| formula | system | functional | remark | q_B(reacting Ta, TS) from Bader charge analysis [e] | q_B(reacting N, TS) from Bader charge analysis [e] | q_B(reacting Hf, TS) from Bader charge analysis [e] | q_B(reacting Cl, TS) from Bader charge analysis [e] |
|---|---|---|---|---|---|---|---|
| clean c-TaN(100), distorted | reaction HfCl4 → HfCl3* + Cl* at a full inhibitor layer of bis(dimethylamino)dimethylsilane (bound by SiMe2(NMe2)2 → SiC4H12N* + C2H6N*; 1.3 per nm²), 1.54 nm² cell | r²SCAN+rVV10 | the ideal slab's distortion is peculiar to this cell | 1.78 | -1.78 | 2.30 | -0.70 |